DFT results

- anatase TiO$_{2}$/SiO$_{2}$ (100) superlattice, alternating 2 and 1 cation planes, zero stress, space group P1: r²SCAN+rVV10 (remark: not checked against measurements) Si effective coordination number 4.4, maximum displacement d$_{max}$ of Si from its ideal site 0.93 Å, maximum displacement d$_{max}$ of O from its ideal site 0.74 Å